Calculated properties

r²SCAN predicts that non-crystalline silicon scandium titanium oxynitride (Si0.7Sc0.24Ti0.06O0.999N0.587) (remark: a learned potential made the glass) has a theoretical band gap Eg including band-tail states of 2.322 eV. HSE predicts that amorphous Si59Y41 oxynitride with 23% N (remark: a learned potential made the glass) has a theoretical band gap Eg including band-tail states of 4.736 eV. HSE gives amorphous Si48Al43Sc9 oxide (remark: a learned potential made the glass) a theoretical band gap Eg including band-tail states of 5.843 eV. HSE gives non-crystalline Si0.67Al0.33O1.83 (remark: a learned potential made the glass) a theoretical band gap Eg including band-tail states of 5.976 eV. HSE gives non-crystalline silicon aluminum titanium oxynitride (Si0.64Al0.28Ti0.08O1.544N0.211) (remark: a learned potential made the glass) a theoretical band gap Eg including band-tail states of 3.583 eV. HSE predicts that non-crystalline silicon tantalum oxynitride (Si0.57Ta0.43O1.869N0.231) (remark: a learned potential made the glass) has a theoretical band gap Eg including band-tail states of 3.972 eV. HSE gives amorphous Al36Si36Mg28 oxide (remark: a learned potential made the glass) a theoretical band gap Eg including band-tail states of 5.272 eV. r²SCAN predicts that non-crystalline lanthanum silicon aluminum oxynitride (La0.49Si0.39Al0.12O1.013N0.455) (remark: a learned potential made the glass) has a theoretical band gap Eg including band-tail states of 3.131 eV. HSE predicts that non-crystalline Si0.61Al0.29Ti0.1O1.86 (remark: a learned potential made the glass) has a theoretical band gap Eg including band-tail states of 4.807 eV. r²SCAN predicts that non-crystalline silicon strontium titanium oxynitride (Si0.76Sr0.15Ti0.09O1.662N0.125) (remark: a learned potential made the glass) has a theoretical band gap Eg including band-tail states of 2.465 eV. HSE predicts that amorphous Si₂₆Al₃.₇Ta₃.₇O₆₆.₇ (remark: a learned potential made the glass) has a theoretical band gap Eg including band-tail states of 5.354 eV. HSE predicts that non-crystalline O-La-Si (18.2 at.% La and 18.2 at.% Si, balance O) (remark: a learned potential made the glass) has a theoretical Eg including band tails of 5.83 eV. HSE predicts that non-crystalline silicon yttrium oxynitride (Si0.69Y0.31O1.144N0.467) (remark: a learned potential made the glass) has a theoretical band gap Eg including band-tail states of 4.666 eV. HSE gives a-SiAlOxNy (Si:Al = 77:23, O:N = 86:14) (remark: a learned potential made the glass) a theoretical band gap Eg including band-tail states of 4.936 eV. HSE predicts that non-crystalline Si0.57Y0.43O1.78 (remark: a learned potential made the glass) has a theoretical band gap Eg including band-tail states of 5.753 eV. r²SCAN predicts that amorphous Ta44Al26Si20Ti10 oxide (remark: a learned potential made the glass) has a theoretical band gap Eg including band-tail states of 3.454 eV. HSE gives amorphous Si74La26 oxide (remark: a learned potential made the glass) a theoretical band gap Eg including band-tail states of 5.843 eV. HSE gives non-crystalline Si0.53Mg0.33Al0.14O1.6 (remark: a learned potential made the glass) a theoretical band gap Eg including band-tail states of 5.342 eV. HSE predicts that non-crystalline silicon lanthanum oxynitride (Si0.53La0.47O1.636N0.086) (remark: a learned potential made the glass) has a theoretical band gap Eg including band-tail states of 5.321 eV. HSE gives amorphous Si72Al17Y11 oxide (remark: a learned potential made the glass) a theoretical band gap Eg including band-tail states of 5.701 eV. r²SCAN gives amorphous Si54Y37Ti9 oxynitride with 17% N (remark: a learned potential made the glass) a theoretical band gap Eg including band-tail states of 2.632 eV. HSE gives non-crystalline Al0.68Si0.26Ti0.06O1.66 (remark: a learned potential made the glass) a theoretical band gap Eg including band-tail states of 4.364 eV. HSE predicts that non-crystalline Al0.46Si0.45Ta0.09O1.81 (remark: a learned potential made the glass) has a theoretical band gap Eg including band-tail states of 5.297 eV. HSE predicts that amorphous Al51Si49 oxynitride with 34% N (remark: a learned potential made the glass) has a theoretical band gap Eg including band-tail states of 4.534 eV. HSE predicts that amorphous Si69La25Sr6 oxynitride with 34% N (remark: a learned potential made the glass) has a theoretical band gap Eg including band-tail states of 4.361 eV. HSE gives non-crystalline Al0.29Si0.28Y0.26Ta0.17O1.81 (remark: a learned potential made the glass) a theoretical band gap Eg including band-tail states of 5.227 eV. HSE predicts that non-crystalline La0.45Si0.35Sc0.2O1.68 (remark: a learned potential made the glass) has a theoretical band gap Eg including band-tail states of 5.662 eV. HSE gives non-crystalline silicon aluminum yttrium oxynitride (Si0.43Al0.3Y0.27O1.356N0.239) (remark: a learned potential made the glass) a theoretical band gap Eg including band-tail states of 4.749 eV. HSE gives amorphous Si92Ta8 oxide (remark: a learned potential made the glass) a theoretical band gap Eg including band-tail states of 6.054 eV. r²SCAN gives non-crystalline silicon lanthanum aluminum oxynitride (Si0.63La0.2Al0.17O0.907N0.605) (remark: a learned potential made the glass) a theoretical band gap Eg including band-tail states of 3.472 eV. HSE gives non-crystalline Si0.71Sc0.16Mg0.13O1.79 (remark: a learned potential made the glass) a theoretical band gap Eg including band-tail states of 5.668 eV. HSE predicts that non-crystalline silicon strontium oxynitride (Si0.78Sr0.22O1.339N0.294) (remark: a learned potential made the glass) has a theoretical band gap Eg including band-tail states of 4.579 eV.